First-principles data

We ran ωB97M-V//ωB97X-D3(BJ) on the gas-phase dissociation C4F10⁻ (much stretched) → n-C3F7⁻ + CF3 (parent molecule: decafluorobutane) (remark: not checked against measurements) and found that its dissociation energy at 0 K is 1.92 eV.
When Br⁺ elimination from AsF2Br⁺ in vacuum to yield AsF2 is calculated with ωB97M-V//ωB97X-D3(BJ) (remark: not checked against measurements), the dissociation energy at 0 K is 3.43 eV.
When the gas-phase dissociation SiH2(OH2)⁺ → SiH(OH2) + H⁺ is calculated with ωB97M-V//ωB97X-D3(BJ) (remark: not checked against measurements), the dissociation energy at 0 K is 9.39 eV.
When TaClBr3⁺ → TaClBr2⁺ + Br (gas phase) is calculated with ωB97M-V//ωB97X-D3(BJ) (remark: not checked against measurements), the dissociation energy at 0 K is 3.99 eV.
When the gas-phase dissociation RhCp(CO)⁻ → Rh(CO) + Cp⁻ is calculated with ωB97M-V//ωB97X-D3(BJ) (remark: not checked against measurements; unsure, as CCSD(T) disagrees), the dissociation energy at 0 K is 2.50 eV.
When the gas-phase dissociation SnCl4(NHMe2)⁺ (in loosely held pieces) → SnCl4⁺ + HNMe2 is calculated with ωB97M-V//ωB97X-D3(BJ) (remark: not checked against measurements), the dissociation energy at 0 K is 3.48 eV.
When the gas-phase reaction SiH3Br⁻ → SiH2Br⁻ + H is calculated with ωB97M-V//ωB97X-D3(BJ) (remark: not checked against measurements; the ion is at best metastable), the dissociation energy at 0 K is 1.77 eV.
We ran ωB97M-V//ωB97X-D3(BJ) on S⁺ elimination from MoSF2⁺ in vacuum to yield MoF2 (remark: not checked against measurements) and found that its dissociation energy at 0 K is 5.87 eV.
We ran ωB97M-V//ωB97X-D3(BJ) on the gas-phase dissociation BMeBr2⁺ → BBr2 + CH3⁺ (remark: not checked against measurements) and found that its dissociation energy at 0 K is 4.23 eV.
When the gas-phase dissociation RuBr(CO)4⁻ → Ru(CO)4 + Br⁻ is calculated with ωB97M-V//ωB97X-D3(BJ) (remark: not checked against measurements), the dissociation energy at 0 K is 1.86 eV.
When the gas-phase reaction CuCl(NH3)⁻ → Cu(NH3)⁻ + Cl is calculated with ωB97M-V//ωB97X-D3(BJ) (remark: not checked against measurements), the dissociation energy at 0 K is 4.97 eV.
When the gas-phase reaction SiHCl2I⁻ → SiHClI + Cl⁻ is calculated with ωB97M-V//ωB97X-D3(BJ) (remark: not checked against measurements), the dissociation energy at 0 K is 2.00 eV.